Calculations on the reaction [C7H17NO2Si]H* + Ru(EtCp)2 → [C7H17NO2Si]Ru(EtCp)* + EtCpH (Ru(EtCp)2 = bis(ethylcyclopentadienyl)ruthenium) at a full inhibitor layer of (3-aminopropyl)triethoxysilane (bound by APTES + H* → SiC7H18NO2* + C2H6O; 0.7 per nm²) on SiOCH, modeled as methylated amorphous SiO2 with 2.8 Si-CH3 and 1.4 OH per nm² (1.45 nm² periodic slab model) with r2SCAN+rVV10 (remark: an unconfirmed saddle; one patch of a glass that a learned potential made; the slab may have a lower form) yield a reacting H-C distance at the transition state of 1.26 Å, a reacting Ru-N distance at the transition state of 2.09 Å, a reacting N-H distance at the transition state of 1.46 Å, a reacting Ru-C distance at the transition state (shortest of 5) of 2.14 Å and a reacting Ru-C distance at the transition state (longest of 5) of 2.95 Å.